Computed values

- disordered RuO2 layer on Ru(0001), with 3.8 OH per nm² (a model of ruthenium's native oxide) versus amorphous SiO2 with 4.1 OH per nm², initial uptake of HfCl4 after the inhibitor acetic acid (100 Pa; a layer with a one-molecule gap in each cell wherever it stays), precursor partial pressure 10 Pa: transition-state theory on r²SCAN+rVV10 (no better than guessing on published processes) (remark: this method missed its lab check on sticking probabilities; first steps on ideal surfaces, not a film's selectivity; one patch of a glass that a learned potential made; the slab has a lower form; this approach missed its lab check on selectivity; uptake on SiO2 may be too low; uptake on oxidised Ru is rough) log10 of the uptake rate ratio, surface-oxidized Ru versus SiO<sub>2</sub>, 150 °C 0.0, log10 of the uptake rate ratio, surface-oxidized Ru versus SiO<sub>2</sub>, 250 °C 0.2